First-principles data

Calculations on Co3VSe2S2 [Cmm2] with r2SCAN and HSE06 yield a largest longitudinal piezoelectric stress constant of 0.05 C m⁻², a maximum longitudinal piezoelectric coefficient d_33* of 1.2 pC/N, a highest piezoelectric d constant for shear deformation of 2.5 pC/N, a hydrostatic charge coefficient d_h (absolute value) of 0.7 pC/N, a longitudinal g_max of 12.4 mV m/N and a highest thickness coupling coefficient k_t² of 0.0 %.
Calculations on Cu2MoTe4 [I-42m] with r2SCAN+rVV10 and r2SCAN yield a largest longitudinal piezoelectric stress constant of 0.05 C m⁻², a maximum longitudinal piezoelectric coefficient d_33* of 2.4 pC/N, a highest piezoelectric d constant for shear deformation of 7.0 pC/N, a hydrostatic charge coefficient d_h (absolute value) of 0.0 pC/N, a longitudinal g_max of 21.4 mV m/N and a highest thickness coupling coefficient k_t² of 0.0 %.
With r²SCAN, we obtain for ZnInAlS4 [I-4] a largest longitudinal piezoelectric stress constant of 0.27 C m⁻², a maximum longitudinal piezoelectric coefficient d_33* of 3.7 pC/N, a highest piezoelectric d constant for shear deformation of 6.7 pC/N, a hydrostatic charge coefficient d_h (absolute value) of 0.0 pC/N, a longitudinal g_max of 49.3 mV m/N and a highest thickness coupling coefficient k_t² of 1.0 %.
With r²SCAN, we obtain for 8H-zinc sulphide a largest longitudinal piezoelectric stress constant of 0.16 C m⁻², a maximum longitudinal piezoelectric coefficient d_33* of 1.6 pC/N, a highest piezoelectric d constant for shear deformation of 2.7 pC/N, a hydrostatic charge coefficient d_h (absolute value) of 0.1 pC/N, a longitudinal g_max of 21.0 mV m/N and a highest thickness coupling coefficient k_t² of 0.2 %.
Calculations on YTiSbO6 [P312] with r²SCAN yield a largest longitudinal piezoelectric stress constant of 0.03 C m⁻², a maximum longitudinal piezoelectric coefficient d_33* of 0.9 pC/N, a highest piezoelectric d constant for shear deformation of 5.1 pC/N, a hydrostatic charge coefficient d_h (absolute value) of 0.0 pC/N, a longitudinal g_max of 4.8 mV m/N and a highest thickness coupling coefficient k_t² of 0.0 %.
With r²SCAN, we obtain for melilite-type Ho2Be2SiO7 a largest longitudinal piezoelectric stress constant of 0.57 C m⁻², a maximum longitudinal piezoelectric coefficient d_33* of 3.1 pC/N, a highest piezoelectric d constant for shear deformation of 6.5 pC/N, a hydrostatic charge coefficient d_h (absolute value) of 0.0 pC/N, a longitudinal g_max of 32.3 mV m/N and a highest thickness coupling coefficient k_t² of 1.1 %.
With r²SCAN, we obtain for potassium beryllium phosphate [Pna21] a largest longitudinal piezoelectric stress constant of 0.27 C m⁻², a maximum longitudinal piezoelectric coefficient d_33* of 3.5 pC/N, a highest piezoelectric d constant for shear deformation of 6.9 pC/N, a hydrostatic charge coefficient d_h (absolute value) of 1.1 pC/N, a longitudinal g_max of 61.7 mV m/N and a highest thickness coupling coefficient k_t² of 0.9 %.
Calculations on Y4Al4O11 [P1] with r²SCAN yield a largest longitudinal piezoelectric stress constant of 0.31 C m⁻², a maximum longitudinal piezoelectric coefficient d_33* of 1.4 pC/N, a highest piezoelectric d constant for shear deformation of 3.8 pC/N, a hydrostatic charge coefficient d_h (absolute value) of 0.7 pC/N, a longitudinal g_max of 7.8 mV m/N and a highest thickness coupling coefficient k_t² of 0.2 %.